Computed values

[r2SCAN] H solute atom in the [001]-tilt Σ5 (310) symmetric grain boundary of bcc Mo, most stable interstitial site, solute coverage of 1 atom per 0.78 nm² (remark: this method missed its lab check): segregation energy from an interstitial site in bulk Mo (negative if bound) = -0.77 eV